r²SCAN run on interface between trimolybdenum silicide and zinc selenide (110) finished: specific interfacial energy = 1.88 J m⁻²
r²SCAN run on Rh2Si on Ge(110) finished: specific interfacial energy = 0.628 J m⁻²
r²SCAN run on interface between palladium and aluminum arsenide (110) finished: specific interfacial energy = -1.80 J m⁻²
r²SCAN run on interface between niobium and beryllium telluride (110) finished: specific interfacial energy = 0.349 J m⁻²
r²SCAN run on Os on Si(111) finished: specific interfacial energy = 1.00 J m⁻²
r²SCAN run on Y3Si5 on AlP(001) finished: specific interfacial energy = 0.286 J m⁻²
r²SCAN run on La on InP(001) finished: specific interfacial energy = -3.93 J m⁻²
r²SCAN run on NiGa on InGaAs2(001) finished: specific interfacial energy = 0.878 J m⁻²
r²SCAN run on interface between silver and cadmium selenide (000-1) finished: specific interfacial energy = 0.552 J m⁻²
r²SCAN run on interface between NiGa and gallium arsenide (100) finished: specific interfacial energy = 0.981 J m⁻²
r²SCAN run on interface between dysprosium and Cd2SeTe(001) finished: specific interfacial energy = -2.85 J m⁻²
r²SCAN run on interface between titanium monosilicide and silicon(100), with segregated Li finished: specific interfacial energy = 1.37 J m⁻²
r²SCAN run on V on Si(001) finished: specific interfacial energy = 0.128 J m⁻²
r²SCAN run on Al on CdSe(0001) finished: specific interfacial energy = 0.312 J m⁻²
r²SCAN run on interface between lithium and InGaP2(001) finished: specific interfacial energy = -2.30 J m⁻²
r²SCAN run on interface between dysprosium and In2AsP(001) finished: specific interfacial energy = -3.53 J m⁻²
r²SCAN run on interface between Rh2Si and silicon(111) finished: specific interfacial energy = 0.288 J m⁻²
r²SCAN run on interface between tantalum disilicide and SiGe(110) finished: specific interfacial energy = 1.61 J m⁻²
r²SCAN run on interface between nickel germanide and cadmium sulfide (10-10) finished: specific interfacial energy = 1.15 J m⁻²
r²SCAN run on interface between zirconium digermanide and CdZnTe2(001) finished: specific interfacial energy = 0.373 J m⁻²
r²SCAN run on Er on ZnS(001) finished: specific interfacial energy = -3.79 J m⁻²
r²SCAN run on interface between hafnium and zinc selenide (110) finished: specific interfacial energy = -0.237 J m⁻²
r²SCAN run on interface between platinum silicide and InGaP2(001) finished: specific interfacial energy = 0.670 J m⁻²
r²SCAN run on interface between zirconium nitride and InGaAs2(001) finished: specific interfacial energy = 1.40 J m⁻²